Calculated properties

t-MoSi2(110)/Si-terminated 3C-SiC(111) coincidence interface containing interstitial B, 1 solute per 0.71 nm², 4:9 surface unit cell match, twist angle 0.1°, SiC strain -2% and -2.3% by DFT-PBEsol (remark: not checked against measurements; an idealized interface, with no sites tried inside the SiC) => energy of the solute at its most stable segregation site minus that at an interstitial site in bulk MoSi2 -1.68 eV
interstitial F at the coincidence interface of tetragonal MoSi2(110) with Ti(0001), most stable interstitial site, one solute atom per 0.71 nm², matched at 4:9 surface cells, rotated by 0.1°, Ti strained by 2.8% and 2.5% by DFT-r2SCAN (remark: not checked against measurements; an idealized interface, with no sites tried inside the Ti) => energy of the segregated solute minus that of the solute at an interstitial site in bulk MoSi2 -6.02 eV
interstitial H at the (211) twin boundary in C11b MoSi2, one solute atom per 0.85 nm² by DFT-r2SCAN (remark: not checked against measurements) => energy of the solute at its most stable segregation site minus that at an interstitial site in bulk MoSi2 -0.71 eV
interstitial N at the metastable form of the coincidence interface of tetragonal MoSi2(110) with O-terminated α-quartz SiO2(0001), 1 solute per 1.59 nm², 9:7 surface unit cell match, twist angle 19°, SiO2 strain 4.4% and 4% by DFT-PBEsol (remark: not checked against measurements; an idealized interface, with no sites tried inside the SiO2; the partner has distorted; the clean interface may be only metastable) => energy of the solute at its most stable segregation site minus that at an interstitial site in bulk MoSi2 -3.93 eV
interstitial H at the coincidence interface of tetragonal MoSi2(110) with Ti-terminated TiN(111), 1 solute per 0.71 nm², 4:9 surface unit cell match, twist angle 0.1°, TiN strain 0.9% and 0.6% by DFT-PBEsol (remark: not checked against measurements; an idealized interface, with no sites tried inside the TiN) => energy of the solute at its most stable segregation site minus that at an interstitial site in bulk MoSi2 -1.31 eV